First-principles data

Crystal; Symmetry; Case; Theory; Remark; Result
2H-AlN; -; Zr–Ga defect pair (Zr(Al)–Ga(Al)), charge 0, spin 1/2, about Cs symmetry, nucleus: Al with 4 N at 1.85 to 1.90 Å, 3.25 Å from the atom with the most spin, mean of 2 alike; DD-PBE0 on HSE06 geometries; -; "aluminum-27 nuclear quadrupole coupling eQV_zz/h 2.37 MHz; ∫(ρ↑ − ρ↓) dV over the atom's Voronoi cell 0.009 electrons"
alpha-Al2O3; -; N–Ge defect pair (N(O)–Ge(Al)), charge +1, spin 1/2, about C1 symmetry, nucleus: Al with 5 O at 1.82 to 2.01 Å and 1 N at 2.10 Å, 2.1 Å from the atom with the most spin; DD-PBE0 on HSE06 geometries; -; "aluminum-27 nuclear quadrupole coupling eQV_zz/h 3.55 MHz; ∫(ρ↑ − ρ↓) dV over the atom's Voronoi cell 0.014 electrons"
HfO2; Pca21; Al on Hf's site next to N on O's site, charge +3, spin 1/2, on the O site with 3 Hf at a mean 2.10 Å, about C1 symmetry, nucleus: Al with 4 O at 1.79 to 1.89 Å, 1 N at 1.95 Å and 2 Hf at 2.89 to 2.91 Å, part of the defect, 1.95 Å from the atom with the most spin; DD-PBE0 on HSE06 geometries; the electron may be partly the host's own; "aluminum-27 nuclear quadrupole coupling eQV_zz/h 13.0 MHz; ∫(ρ↑ − ρ↓) dV over the atom's Voronoi cell 0.017 electrons"
wurtzite GaN; P63mc; Fe–Al defect pair (Fe(Ga)–Al(Ga)), charge 0, spin 5/2, about C1 symmetry, nucleus: Al with 4 N at 1.89 to 1.91 Å, part of the defect, 3.18 Å from the atom with the most spin; HSE; -; "aluminum-27 nuclear quadrupole coupling eQV_zz/h 0.85 MHz; ηQ 0.55; ∫(ρ↑ − ρ↓) dV over the atom's Voronoi cell 0.010 electrons; site-projected net spin of s character (PAW sphere) 0.001 electrons; p-orbital spin population in the atom's PAW sphere 0.003 electrons; Nd↑ − Nd↓ in the atom's PAW sphere 0.003 electrons"